[HSE06 on r2SCAN geometries] amorphous 1:2:1 indium-gallium-zinc oxide, Zn atom (bonded to 5 O at 1.96 to 2.17 Å), quenched sample no. 8, free of defects (remark: such values missed their lab check; a learned potential made the glass): ⁶⁷Zn quadrupolar coupling constant C_Q = -17.9 MHz
[ωB97M-V//r2SCAN+rVV10] amorphous InGaZnO4 with an areal OH density of 6.9 groups/nm², reaction O-SnBr3* + H2O → O-SnBr2(OH)* + HBr (co-reactant's ligand exchange; following O-H* + SnBr4 → O-SnBr3* + HBr; the grafted Sn is bonded to three O of the surface), 1.16 nm² surface cell (remark: r2SCAN+rVV10 missed its lab check on barriers; a lower path may exist; one patch of a glass that a learned potential made; other bonds change too; the barrier may be largely the molecule's release from another site; the saddle may be that of another motion): activation barrier from the adsorbed state = 1.57 eV, saddle-point energy relative to the separated reactants = 0.48 eV, reverse barrier from an intermediate = 0.59 eV, ΔE‡_overall, largest rise from any state to a subsequent one, desorption step included = 1.93 eV
[RPBE] titanium nitride TiN (Fm-3m, #225), ordered substitutional alloy with Fe occupying 1/8 of the Ti sites, neutral Ti7FeN8 cell of symmetry Fm-3m, in tension along [100], other stresses relaxed: true stress in tension at 15% strain = 26.3 GPa, true stress in tension at 17.5% strain = 25.7 GPa
[HSE06-D3//r2SCAN+rVV10] O3 on the clean zb-ZnS(110) surface, coverage 0.82 per nm², reacted: split into 3 × O (on S and Zn), 2 O-O bonds opened (remark: the same calculation in r2SCAN+rVV10 missed its lab check; other products may be lower): reactive adsorption energy from the gas (negative if exothermic) = -6.81 eV
[rev-vdW-DF2] Si2Cl6(ads) → SiCl2SiCl3(ads) + Cl(ads) on Si-terminated IrSi(011), axes b < a < c, at an Ir precoverage of 19.1 nm⁻², surface cell area 1.57 nm² (remark: this method missed its lab check on clean surfaces' barriers; the surface itself rearranges; the saddle is mainly another motion than the bond's breaking; it binds differently on the clean surface): transition-state destabilization relative to the clean surface, both energies referenced to the gas (positive = less stable) = -0.85 eV
[RPBE//rev-vdW-DF2] the reaction Hf(CH3O)(MeCp)2(CH3)(NH3)* → Hf(CH3O)(MeCp)2(CH3)(NH2)* + H* on Hf/N-terminated HfN(100) (remark: the barrier may be too low, as DFT didn't follow the whole path; the barrier may be far too high, as the path may not begin at the reactant's lowest pose): Ea from the adsorbed reactant = 1.16 eV
[r2SCAN+rVV10] otherwise H-covered Ge(110), band of the antisymmetric C-H stretch of CH3 bonded to Si (2 modes per cell) at the reacting site after the step SiH3CH3(g) → SiH2CH3* + H* (at two bonded surface atoms (bare Ge and bare Ge)), 1.4 nm² cell (remark: not checked against measurements; the product may have lower forms): IR intensity per cell with the field normal to the surface = 2.4 km/mol
[harmonic transition-state theory on r2SCAN+rVV10//rev-vdW-DF2] reaction Ti(CH3)Cp2* → TiCp2* + CH3* on Si-terminated TiSi(210) (axes b < c < a) (remark: the same calculation in rev-vdW-DF2 missed its lab check on barriers; the surface itself rearranges; only an estimate, as no saddle converged): log10 of the forward rate coefficient in s⁻¹ at 200 °C = 3.7, log10 of the forward rate coefficient in s⁻¹ at 300 °C = 5.3, log10 of the forward rate coefficient in s⁻¹ at 400 °C = 6.4, log10 of the backward rate constant in site⁻¹ s⁻¹ at 300 °C and unit coverages = 5.4
[HSE06 hybrid DFT] cubic Y2O3 (Ia-3), Hf on Y's site next to N on O's site, in its lowest form at each charge (remark: not checked against measurements): defect relaxation volume in charge state +1 at EF = E_VBM = -5.0 Å^3, relaxation volume at charge +1, Fermi level at the bottom of the conduction band = -0.3 Å^3
[r2SCAN+rVV10] GaN(10-10), with one OH on each top Ga and one H on each top N, after adsorbing 1.0 HF per nm², 0.99 nm² cell (remark: a rebuilt layer, which a real surface needn't reach): ⟨q_Bader⟩, added F, CN_Ga = 1 = -0.77 e, r(F-Ga), average bond length for added F atoms bonded to 1 Ga = 1.783 Å
[HSE06 on r2SCAN geometries] amorphous In-Ga-Zn oxide (In:Ga:Zn = 1:4:1), O atom (bonded to 2 In and 1 Ga at 1.82 to 2.48 Å), defect-free, quenched sample 7 (remark: such values missed their lab check; a learned potential made the glass; the sign means little, as η is near 1): NQCC C_Q for ¹⁷O = 4.87 MHz
[r2SCAN ΔSCF] amorphous indium-gallium oxide (1:2 In:Ga), In atom (with a share of the trapped electrons; neighbours O at 2.10, 2.38 and 2.54 Å; nearest metal Ga at 3.04 Å; 2.52 Å from the defect) at an O vacancy holding one H (charge -1; as H on metal; the missing O was bonded to 1 In and 3 Ga; nearest metals Ga at 1.7 Å, Ga at 1.9 Å, Ga at 2.2 Å, In at 2.5 Å and Ga at 3.4 Å) (remark: not checked against measurements; a learned potential made the glass; it may ionize in a larger cell; metals trap two of the electrons, and in HSE06 such forms are almost never as stable as charge +1; without the cell's charged background, about 0.2 eV higher per unit of positive charge): In 3d BE shift vs. mean In BE of the defect-free film = -1.09 eV
[r2SCAN meta-GGA] tantalum nitride Ta2N (P-3m1, #164), unsupported (0001) film with a thickness of 3.92 nm, made, 24-atomic-layer slab, both surfaces Ta-terminated, unrelaxed spacing of 1.26 Å to the subsurface N layer, T = 300 K, transport along [1-100] (remark: not checked against measurements): ballistic conductance per width G/W at -0.2 eV relative to the Fermi level = 25.6 G₀/nm, ballistic conductance per width G/W at -0.1 eV relative to the Fermi level = 24.6 G₀/nm, ballistic conductance per width G/W at +0.1 eV relative to the Fermi level = 28.6 G₀/nm, ballistic conductance per width G/W at +0.2 eV relative to the Fermi level = 29.3 G₀/nm
[GGA-PBEsol] SiC (P63mc), wurtzite structure, in tension along [0001], other stresses relaxed (remark: not checked against measurements): critical engineering strain εc at peak tensile stress = 15 %
[r2SCAN + Landauer transport] Ni at the (10-13)[1-210] symmetric tilt grain boundary in hcp Ru, substituting for Ru, 4.5 solute atoms per nm² (remark: this method missed its lab check on pure metals' clean boundaries; may not be converged): RA_doped − RA_clean = 0.103 fΩ m², area-specific resistance = 0.421 fΩ m², mean reflection coefficient for electrons = 42.6 %, areal Landauer conductance = 1.011 ×10¹⁵ S/m²
[PBEsol on r2SCAN+rVV10 geometries] substrate-free film of 7 cation layers cut parallel to (0001) from a wurtzite-type AlN crystal (P63mc), 2×2 supercell, 3 × (OH⁻ on the +P face, H⁺ on the −P face), 1 In_Al per 33 Å² cell in the outermost −P cation layer (remark: not checked against measurements): solution energy (taking up wurtzite InN and giving off wurtzite AlN) = 0.633 eV per In